Calculated properties

Task: estimate the r²SCAN with HSE06 band edges result for a nickel vacancy defect in Nb2NiRuSn2 (I-42d, no. 122) (optimal growth conditions for forming the defect).
Answer: ΔH_f (E_F = E_VBM + E_g/2) 1.92 eV